* rhombohedral IrSrF6 [R-3, No. 148]: r2SCAN and HSE06 ion-clamped dielectric constant 2.26, ionic contribution to the dielectric constant 2.81, refractive index n 1.50, birefringence Δn 0.021, R (below E_g) 0.040, α_el 8.99 Å³ per formula unit
* tetragonal Sr3SiO5 [I4/mcm, No. 140]: HSE ion-clamped dielectric constant 3.15, refractive index n 1.78, birefringence Δn 0.001, R (below E_g) 0.078, α_el 12.7 Å³ per formula unit; vs experiment: Sr3SiO5 (P4/ncc): refractive index 1.785 (at 589 nm, least principal value)
* monoclinic AlCuTe2 [Pm, No. 6]: r2SCAN+rVV10 formation energy per atom -0.3 eV per atom
* orthorhombic MgSrBaAs2 [Cmc2_1, No. 36], calculated at 600 K: r2SCAN+rVV10 lattice thermal conductivity κ_L 1.3 W m-1 K-1, phonon thermal conductivity of the isotopically pure crystal 1.3 W m-1 K-1, lattice contribution to the thermal conductivity with 100 nm grains 1.0 W m-1 K-1, thermal diffusivity α (lattice only) 0.94 mm²/s, C_V 1.36 MJ/(m³ K), heat-capacity-weighted mean anharmonic linewidth relative to frequency (%) 3.3
* orthorhombic Sb2O6S [P2_12_12, No. 18], conduction electrons: HSE06+SOC maximum power factor per unit relaxation time (PF/τ) for Seebeck magnitudes ≥ 100 μV/K at 300 K 13 ×10¹⁰ W/(m K² s)
* rock-salt SnAs [Fm-3m]: PBEsol+SOC SC transition temperature (mu star = 0.10) 1.4 K, SC transition temperature (mu star = 0.16) 0.36 K
* cubic Ga5CuO8 [F-43m, No. 216]: r²SCAN (remark: without LO-TO splitting) highest-frequency Γ mode without LO–TO splitting 698 1/cm
* rhombohedral CrBiF6 [R-3, No. 148]: r2SCAN+U (remark: has imaginary modes) most negative phonon frequency -25 1/cm, ω_max 629 1/cm, zone-center wavenumber ν_LO of the highest longitudinal mode 620 1/cm